First-principles data

At the HSE06 level, Sc2SiGeO7 (#4) (remark: doubtful: it includes the strain energy of another functional's geometry) shows an excess enthalpy over a mechanical mixture of P21/c Sc2Si2O7 and P21/c Sc2Ge2O7 of 5.000 meV per atom.